DFT results

zinc-containing Σ = 3 (110) twist boundary in body-centred cubic Mo, substituting for Mo, 2.37 solute atoms per nm²; PBEsol + Landauer transport (remark: the same calculation in r2SCAN missed its lab check on pure metals' clean boundaries; may not be converged); segregation-induced change in GB specific resistance 0.146 fΩ m²; RA product 0.887 fΩ m²; 1 − T̄ (T̄ = mean electron transmission probability) 51.5 %; area-normalized Landauer conductance 0.5808 ×10¹⁵ S/m²